Computed values

At the r²SCAN+rVV10 with HSE06 band edges level, an O_As center in rhombohedral HgIn₄As₄Se [R3m] (at (0, 0, 0.05), Wyckoff 3a) shows an E(+/0) - E_VBM of 0.30 eV and an E_CBM - E(+/0) of 0.00 eV. At the DFT-HSE06 level, a Si_V center in columbite-type zinc metavanadate shows an E(0/−) - E_VBM of 1.34 eV and an E_CBM - E(0/−) of 2.16 eV. At the DFT-r2SCAN level, the (100) surface of Ti4TaC5 [I4/m] (ending in TiC over TiC and TaC) shows a Δz of surface C (positive away from the slab center) of -0.01 Å and a Δz of surface Ti (positive away from the slab center) of -0.09 Å. At the DFT-r2SCAN level, the (1 1 0) face of tetragonal Ta₅Mn [P4/mmm] (Ta₅Mn-terminated, with Ta₅Mn beneath) shows a γ_surf of 2.71 J m-2. At the DFT-HSE06 level, the (001) surface of SmMg2H7 [P41212] (ending in H over half a plane of H, Mg and SmH3, from the bulk band edges) (remark: 4f levels left out) shows an IP of 6.33 eV. According to r²SCAN with HSE06 band edges, Cl on Se's site in TlPt2Se3 [P-3m1] has an emission FWHM at 300 K for hole capture in charge state 0 of 0.26 eV. According to r²SCAN with HSE06 band edges, a Pm_Sr center in cubic Sr₆ZrO₈ [Fm-3m] (under the most favorable growth conditions for the defect) (remark: further charges may be stable) has a defect formation energy at the valence band maximum (q = +1) of -4.06 eV and a defect formation energy at the valence band maximum (q = -1) of 6.19 eV. At the DFT-r2SCAN level, the (1 1 1) face of monoclinic calcium peroxide [C2/c] (O-terminated, with Ca, O and O beneath) shows a Δz of surface O (positive away from the slab center) of 0.05 Å. At the r²SCAN with HSE06 band edges level, a Va_Al center in rhombohedral GaAlO₃ [R32] (under the most favorable growth conditions for the defect) shows a defect formation energy at the valence band maximum (q = +2) of 3.79 eV, a defect formation energy at the valence band maximum (q = +1) of 4.94 eV, a defect formation energy at the valence band maximum (q = -2) of 9.39 eV and a defect formation energy at the valence band maximum (q = -3) of 12.09 eV. According to DFT-r2SCAN, the (C_Al–N_O) defect complex in α-alumina (remark: C_Al–N_O(+4) has rearranged away from the named sites) has an E(4+/0) - E_VBM of 0.58 eV. According to DFT-r2SCAN, the (1 1 0) face of tetragonal PdPb₂ [I4/mcm] (terminated by half a layer of Pb, with Pb beneath) has a γ_surf of 0.46 J m-2. According to r²SCAN+rVV10 with HSE06 band edges, a Cdᵢ center in trigonal ordered Cd₀.₅Zn₀.₅Se [P3m1] (under the most favorable growth conditions for the defect) (remark: further charges may be stable) has a defect formation energy at the valence band maximum (q = +2) of -0.64 eV, a defect formation energy at the valence band maximum (q = +1) of 0.91 eV and a defect formation energy at the valence band maximum (q = 0) of 2.46 eV. According to DFT-HSE06, an Oᵢ center in tetragonal magnesium orthotitanate [P4₁22] (remark: further charges may be stable) has an E(+/0) - E_VBM of 1.41 eV, an E_CBM - E(+/0) of 3.82 eV, an E(0/2−) - E_VBM of 3.64 eV and an E_CBM - E(0/2−) of 1.59 eV. According to DFT-r2SCAN, the (111) surface of GaSi23 [Pm-3n] (ending in Si over Ga and 3 Si) has an electron work function of 4.86 eV. At the DFT-r2SCAN level, orthorhombic Ba₂CuF₆ [Cmce] shows an E_hull of 0.0 meV per atom, a cohesive energy (E_coh) of 4.91 eV/atom and a volumetric mass density of 5.51 g/cc. According to DFT-r2SCAN, the (010) surface of Cu2ZnGeTeS3 [Cm] (ending in Cu over S) has an electron work function of 5.54 eV.